First-principles data

With r²SCAN+rVV10//rev-vdW-DF2, we obtain for breakdown of Hf(NH2)F4 already adsorbed on Hf/N-terminated HfN(100) into HfF4* and NH2* (remark: the same calculation in rev-vdW-DF2 missed its lab check) an ETS − EIS, with the adsorbed reactant as initial state of 1.43 eV.
With DD-PBE0, we obtain for O interstitial in amorphous In-Ga-Zn-O (In:Ga:Zn = 1:3:6) (averaged over sites) (remark: a learned potential made the glass; not checked against measurements; it may sooner change its charge at some sites; a lower hop is often missed) a lowest single-hop barrier (charge -2, the spare oxide ion moves on) of 0.81 eV.
Calculations on ZnS (wurtzite), Ca content 4.17% of cation sites (stress-free, one Zn46Ca2S48 SQS, most favourable unconstrained ferroelectric reversal path identified in a cell of 48 f.u.) with LDA (remark: not checked against measurements) yield an activation barrier for ferroelectric switching of 79.9 meV per formula unit.
With HSE06 on r²SCAN geometries, we obtain for an O atom (bonded to 1 In and 2 Ga at 1.85 to 2.04 Å) in amorphous In-Ga-O with In:Ga = 1:5 (pristine, quenched model 5) (remark: such values missed their lab check; a learned potential made the glass) an oxygen-17 quadrupolar coupling C_Q of 6.12 MHz.
Calculations on extra O atom at an interstitial site near the amorphous La2O3/amorphous SiO2 interface (z = 3.2 Å into a-La2O3 (z = 0 at interface 1), bonding neighbors: q = +2, 4 La + 1 O, and q = -2, 4 La) with HSE06 (remark: one site in one model; shallow levels aren't counted; includes a wider rearrangement of the stack; the defect moves or rebonds away from this site; its depth differs with its charge) yield a stable defect charge at EF − EV = 0, with EV that of a-La2O3 of 2 e and a defect charge state with the Fermi level at the conduction band edge of amorphous La2O3 of -2 e.
With HISS, we obtain for a nickel-on-cadmium substitution (Ni_Cd) in zinc-blende CdTe (overall spin moment 2 μB when the defect charge is 0, 1 μB when it is -1) (remark: such values missed their lab check) an energy released on relaxing charge state 0 from the equilibrium geometry of charge state -1 to its own of 0.17 eV, a Huang–Rhys factor S for relaxation in charge state 0 from the geometry of charge state -1 of 15, an effective mode energy in charge state 0, one-dimensional 0/-1 configuration coordinate of 10 meV, an energy released on relaxing charge state -1 from the equilibrium geometry of charge state 0 to its own of 0.17 eV, a Huang–Rhys factor S for relaxation in charge state -1 from the geometry of charge state 0 of 14 and an effective mode energy in charge state -1, one-dimensional 0/-1 configuration coordinate of 10 meV.
With transition-state theory on r²SCAN+rVV10, we obtain for the reaction Fe(CO)5 → Fe(CO)4* + CO (neutral ligand's displacement) on OH-terminated α-cristobalite SiO2(101), 4.9 single SiOH/nm² (1.63 nm² supercell) (remark: not checked against measurements) a log10 of the surface reaction rate constant in s⁻¹, starting from the adsorbed state, at 300 °C of -0.8 and a log10 of the surface reaction rate constant in s⁻¹, starting from the adsorbed state, at 400 °C of 1.3.
Calculations on the Ta-F complex formed by replacing two Cu atoms with one Ta and one F in Cu [Fm-3m] (108 sites, pair separation 4.18 Å, site-to-site distance 3.57 Å, zero shared host neighbours) with RPBE on rescaled r²SCAN geometries (remark: the same calculation in r2SCAN missed its lab check on indium's pairs in Cu and Ag; the interaction reaches far, so further shells and periodic images may matter) yield an Eb (positive if bound) of -0.031 eV.
Calculations on Fe on Ga's site in alpha-Ga2O3 [R-3c] (charge +2, 3 unpaired electrons) with r2SCAN yield a Fe–O distance to the 3 nearest O neighbors of 1.81 Å, a Fe–O stretching force constant for the 3 nearest O neighbors of 10.1 eV/Å², a distance from Fe to each of its 4th through 6th closest O neighbors of 1.95 Å and a k_stretch(Fe–O) for the 4th–6th nearest O of 4.1 eV/Å².
With ωB97M-V//r²SCAN+rVV10, we obtain for the reaction Ge-H* + Ti(NMe2)4 → Ge-Ti(NMe2)3* + HNMe2 (ligand exchange on a hydrogen-ended surface) on H-terminated Ge(111) with one H per top-layer Ge atom (1.25 nm² supercell) (remark: not checked against measurements) a reaction energy after desorption of the gaseous product, relative to the separated reactants of -0.39 eV.
Calculations on N vacancy close to the Al0.25Ga0.75N(0001)/Al2O3 interface (in Al0.25Ga0.75N, 0.9 Å from interface 2 (Al0.25Ga0.75N (000-1), N face, against Al2O3), 1 Al + 3 Ga neighbours) with HSE06 (remark: one site in one model; this method missed its lab check) yield a vertical transition level relative to the valence band maximum of Al0.25Ga0.75N, q = +1 → 0 of 4.24 eV, an E(q = 0, geometry of q = +1) − E(q = 0, relaxed geometry) of 0.58 eV, a vertical transition level relative to the valence band maximum of Al0.25Ga0.75N, q = 0 → +1 of 2.88 eV, an E(q = +1, geometry of q = 0) − E(q = +1, relaxed geometry) of 0.77 eV and an offset ΔQ of the potential energy minima in the configuration coordinate diagram, +1/0 of 2.6 amu^½ Å.
With HISS, we obtain for O-site N near the a-Al2O3/a-InGa3Zn2O8 interface (distance to interface 1 = 1.8 Å, in a-Al2O3, nearest neighbors 2 × Al, 1 × Ga) (remark: one site in one model; the same calculation in HSE06 missed its lab check) an effective U for charge state 0 of 0.87 eV.
With PBEsol on HSE06 geometries, we obtain for substitutional beryllium next to a carbon vacancy (Be_C–V_C) in cubic diamond (C) (charge +1, spin 1/2, about Cs symmetry, nucleus: C with 3 C at 1.50 to 1.51 Å, 4.1 Å from the atom with the most spin) (remark: may not be the lowest state of this charge) a carbon-13 contact hyperfine coupling of 51.1 MHz, a dipolar part of the ¹³C hyperfine interaction, (A∥ − A_iso)/2 of 22.1 MHz and a site spin magnetisation (Voronoi-cell integration) of 0.199 electrons.
Calculations on Cu(CH3C(CH2)CH3) adsorbed on Al/Cu-terminated θ-CuAl2(101) with rev-vdW-DF2 yield a net charge of the adsorbed species by Bader analysis of -0.58 e, an adsorbate-induced work function change, one adsorbate per 1.41 nm² of -0.64 eV and a maximum harmonic vibrational wavenumber of the adsorbate of 3121 cm-1.
With LDA on r²SCAN+rVV10 geometries, we obtain for a free-standing (001) film of 6 cation layers cut from θ (C2/m) Al2O3 (indexed on a 11.8 × 2.9 × 5.6 Å cell, 2×1 cell, with 2 HF taken up on each face per 34 Å² cell) (remark: not checked against measurements) an energy of adsorption on the initially bare film, per HF (negative when energetically favoured) of -3.231 eV.
Calculations on CdSe [P6_3mc] (B4 structure, fully relaxed (pure) shear in the (0001)[1-100] system) with r2SCAN yield a strain energy at 21% shear strain of 46.3 meV atom⁻¹, a strain energy at 24.5% shear strain of 60.4 meV atom⁻¹, a strain energy at 28% shear strain of 75.0 meV atom⁻¹, a strain energy at 31.5% shear strain of 89.2 meV atom⁻¹ and a strain energy at 35% shear strain of 101.5 meV atom⁻¹.
With HSE06 on r²SCAN geometries, we obtain for an O atom (bonded to 3 In and 1 Zn; 3.09 Å from the defect) at interstitial H (charge -1; as H on metal; nearest metals Zn at 1.6 Å, Zn at 1.8 Å, Zn at 3.0 Å, Zn at 3.6 Å and Ga at 3.7 Å) in amorphous indium gallium zinc oxide with an atomic ratio of In:Ga:Zn = 3:1:2 (remark: such values missed their lab check; a learned potential made the glass; usually not the lowest form at this charge; includes a lasting rearrangement of the glass) an oxygen-17 quadrupolar coupling C_Q of -2.41 MHz.
With HSE06, we obtain for a lanthanum-on-hafnium substitution next to the oxygen vacancy (La_Hf–V_O) in monoclinic HfO2 [P2_1/c] (lowest-energy structure taken separately for each charge) (remark: not checked against measurements) a defect relaxation volume in charge state -1 at EF = E_VBM of 9.5 Å3, a V_rel (q = -1, EF = CBM) of 9.4 Å3, a strain derivative of the defect formation energy, dE_f/dε, for biaxial tension in the (001) plane, q = -1, EF at the VBM of -202 meV/% and a slope of defect formation energy vs. tensile strain, uniaxial stress along [100], charge -1, Fermi level at the valence band edge of -86 meV/%.
With LAK on r²SCAN geometries, we obtain for an In atom (bonded to 5 O; 3.94 Å from the defect) at an O vacancy (charge +2; the missing O was bonded to 1 In, 1 Ga and 2 Zn; nearest metals Ga at 2.0 Å, Zn at 2.1 Å, Zn at 2.5 Å, In at 2.7 Å and Ga at 3.5 Å) in amorphous indium gallium zinc oxide with an atomic ratio of In:Ga:Zn = 1:3:2 (remark: such values missed their lab check, which had only other elements; a learned potential made the glass; includes a lasting rearrangement of the glass) a ¹¹⁵In C_Q of 199 MHz.
With HISS, we obtain for a V_O–H complex near the Al2O3/4H-SiC(0001) interface (0.8 Å into a-Al2O3 from interface 1, Al2O3/4H-SiC(0001) (Si face)) (remark: one site in one model; includes a wider rearrangement of the stack; not checked against measurements) a binding energy of H relative to a free H atom (positive if bound), charge state 0 before and after binding of 1.44 eV, a binding energy of H relative to a free H atom (positive if bound), charge state -1 before and after binding of 3.95 eV, a binding energy relative to an isolated H atom with the Fermi level at midgap of 4H-SiC (positive = bound) of 3.50 eV and a H removal energy referenced to the free atom at EF = Ev + Eg of 4H-SiC (positive if bound) of 2.67 eV.
With r²SCAN+rVV10, we obtain for one He atom in amorphous GeSe2 (at one cell's bottleneck, centred 2.21 Å from the nearest atom of the undisturbed glass, closest contact He to Se 2.81 Å) (remark: a learned potential made the glass) a jump length across the barrier of 4.3 Å, a greatest start-to-end displacement of an atom of the glass matrix in the activated hop of 0.4 Å, a ΔE‡ for that one hop from the shallower to the deeper site (coarser settings) of 0.19 eV and an ETS − E(deeper site) for that single hop at coarser settings of 0.25 eV.
With DD-PBE0 on r²SCAN geometries, we obtain for interstitial Ni in amorphous GeO2 (total charge +1, EF halfway between the band edges, sample mean over cells with the metal at each cell's lowest-energy site) (remark: not checked against measurements; a learned potential made the glass) a dissolution energy with respect to a free Ni atom of -3.68 eV.
With r²SCAN on HSE06 geometries, we obtain for a germanium-on-aluminum substitution next to a zirconium-on-aluminum substitution (Ge_Al–Zr_Al) in wurtzite AlN (charge -1, spin 1/2, about Cs symmetry, nucleus: Ge with 3 N at 1.98 to 2.00 Å and 1 Zr at 2.60 Å, part of the defect, 2.6 Å from the atom with the most spin) (remark: the isotropic part lacks core polarization) an isotropic hyperfine coupling A_iso of the ⁷³Ge nucleus of 78.2 MHz and a b(⁷³Ge) (hyperfine tensor with A∥ = a + 2b) of -4.51 MHz.
With PBEsol, we obtain for a kink in the [1-11]-directed step bounding the (110) terrace of NiAl [Pm-3m] (unreconstructed (6 5 -2) vicinal slab, 8.3 Å between kinks, 7.7 Å terraces, kink with a deficit of 0.5 Al atoms relative to the crystal and its terraces, 13-fold coordinated Ni (neighbours within 2.98 Å)) an outward relaxation perpendicular to the vicinal surface relative to the bulk-terminated position of 0.08 Å, an average bond length change relative to bulk of 0.2 % and an occupied d-band center relative to the Fermi level of -2.09 eV.
Calculations on one tin atom adsorbed on a 1T-phase SnS2 monolayer with HSE06+D3(BJ)//r²SCAN+rVV10 (remark: the same calculation in r2SCAN+rVV10 missed its lab check on metal adatoms; the program warned about an electronic state; may depend on the cell and k-mesh) yield an adatom binding energy relative to the free atom (negative = bound) of -2.231 eV.
With r²SCAN+rVV10 with HSE06 band edges, we obtain for interstitial Pd in gamma-InSe [R3m] (remark: a lower state may be missing) a highest stable charge state of 1 e and a lowest value of q among the stable charge states of 0.00 e.
With r2SCAN, we obtain for one Ni interstitial in FSG (SiOF) with 7% F (defect charge +2, energetically preferred site of each cell, arithmetic mean over cells) (remark: this method missed its lab check; the glass is a bond-switching model) a minimum interatomic distance to Ni of 1.99 Å.
With ωB97M-V/SMD//B3LYP-D4, we obtain for the second transition state in the aqueous cleavage of the Si-O bond of Si(CH3)2(OH)-OSiH3 (a cluster model of a low-k organosilicate) by H2PO4⁻ (3 further explicit waters, etchant at 1 mol/L, associative path; at this point: H transfer) a Wiberg bond index of the Si–O bond to the leaving group of 0.50, an IAO partial charge of the central Si of 1.65 e and a partial charge on the leaving oxygen from intrinsic atomic orbital analysis of -1.02 e.
With BEEF-vdW on rev-vdW-DF2 geometries, we obtain for an ordered monolayer of the phosphonic acid C6H2F5O3P (R-PO(OH)2 → RPO3H* + H*, R = pentafluorophenyl, H* on a surface anion) on clean monoclinic ZrO2(-111) (molecules packed at 2.25 per nm², 1 to a cell) (remark: this kind of calculation missed its lab check; such changes were mostly too negative; protons moved, so the layer isn't quite the equation's product) a work function shift ΔΦ on coating (vacuum-level step, excluding band bending) of 0.28 eV.
Calculations on a surface Ga atom (bonded to 3 N, and to S of the adsorbate; 1.8 Å below the adsorbate-free surface's top heavy atom) beside the adsorbed product of the step NH2* + H2S → SH* + NH3 on NH2/H-terminated GaN(10-10) (one NH2 on each top-layer Ga, one H on each top-layer N) (θ = 1.01 nm⁻²) with r²SCAN+rVV10 (remark: the product may have lower forms) yield a shortest Ga–N bond of 1.94 Å, a longest Ga-N bond distance of 1.95 Å and a bond length between surface Ga and adsorbate S of 2.26 Å.
With r2SCAN, we obtain for 0.781 at.% Ti-substituted Si (Fd-3m, impurity density 3.9×10²⁰ cm⁻³) (periodic dopants in the neutral charge state, lattice vectors of the r2SCAN-relaxed undoped host, spin-orbit effects omitted) (remark: not checked against measurements) a change in VBM energy due to doping, with the host atom cores as reference of -0.048 eV, a VBM spectral weight of 95 %, a Ti share of the VB edge of 6.1 %, a host-core-aligned shift of the conduction band minimum (CBM) with doping of -0.080 eV, a retained spectral weight at the conduction band minimum (CBM) of 63 % and a projection of the CBM state onto Ti of 46 %.
Calculations on O-site N near the a-SiO2/a-InGaZnO4 interface (at a depth of 2.5 Å in amorphous InGaZnO4 from interface 1, with 1 Ga, 1 In and 1 Zn nearest neighbors) with r2SCAN (remark: one site in one model; the glass itself may hold the carrier; includes a wider rearrangement of the stack; not converged with the cell's size; the same calculation in HSE06 missed its lab check) yield a (+2/-1) charge transition level above the VBM of amorphous InGaZnO4 of 0.93 eV.